- BaSr2Zn3Si3 [P-6m2]: r2SCAN meta-GGA formation enthalpy -0.5 eV per atom
- Al4ScMn3O12 [#204]: r²SCAN+U formation enthalpy -2.9 eV per atom
- Cs3Co2(ClO4)Cl6 [Amm2]: r²SCAN+U+rVV10 formation enthalpy -1.3 eV per atom
- AuSrCl [#62]: r²SCAN+rVV10 formation enthalpy -1.7 eV per atom
- HoLiF4 [#65]: r²SCAN+rVV10 formation enthalpy -3.9 eV per atom
- CuFeO5As [#15]: r2SCAN meta-GGA formation enthalpy -1.3 eV per atom
- MoNbSr2O6 [#14]: r2SCAN meta-GGA formation enthalpy -2.9 eV per atom
- a-type KCuF3 [I4/mcm]: HSE06 hybrid DFT formation enthalpy -2.3 eV per atom
- NiCs2O3 [#2]: r²SCAN+U formation enthalpy -1.2 eV per atom
- ReCsF8 [#89]: DFT (PBE) formation enthalpy -2.3 eV per atom
- CoFe3P2 [#11]: r2SCAN meta-GGA formation enthalpy -0.4 eV per atom
- Gd3Na2F11 [#1]: DFT (PBE) formation enthalpy -3.7 eV per atom
- BiNa2KCl6 [#146]: HSEsol formation enthalpy -1.6 eV per atom
- Ca2MnGe2 [P4/mbm]: DFT (PBE) formation enthalpy -0.4 eV per atom
- Ga3Pt4Ni [#55]: DFT (PBE) formation enthalpy -0.5 eV per atom
- U3Be2 [P6/mmm]: r2SCAN meta-GGA formation enthalpy 0.1 eV per atom